Computed values

| Formula | Symmetry | Case | Theory | Remark | Result |
|---|---|---|---|---|---|
| substitutional Ti on the Zr site in amorphous Zr₄₁Si₁₁N₄₈ | - | mean value over the sites sampled | RPBE on r²SCAN geometries | not checked against measurements; a learned potential made the glass; sites were chosen for an easy hop of the host's atom | solute–vacancy binding energy for an adjacent Zr vacancy (positive = attraction) -0.11 eV; Em (hop into adjacent Zr vacancy) 1.59 eV; activation energy of the vacancy hop relative to that of Zr itself (difference in barriers minus vacancy binding) -0.12 eV |
| the reaction HfF3* → HfF2* + F* on Si-terminated HfSi(210) (axes b < c < a) | - | - | rev-vdW-DF2 | this method missed its lab check | forward barrier Ea,fwd, referenced to the adsorbed reactant 1.20 eV |
| h-BN | P63/mmc | N on B's site next to a vacancy of B, at the measured lattice, charge 0, spin 1/2, about Cs symmetry, nucleus: N with 3 B at 1.44 to 1.49 Å, 2.46 Å from the atom with the most spin | HSE06 | the sign means little, as η is near 1 | ¹⁴N nuclear quadrupole coupling constant 0.23 MHz; quadrupolar asymmetry parameter ηQ 0.94 |
| NiSi2 | Fm-3m | O trapped at a vacancy of Ni, O next to 2 Si, including the vacancy's formation, O taken from H2O with release of H2, removed Ni referred to the pure element | r²SCAN+rVV10 on rescaled r²SCAN geometries | not checked against measurements | solution energy E_sol excluding zero-point energy 2.80 eV; energy of dissolution (r2SCAN ZPVE included) 2.58 eV |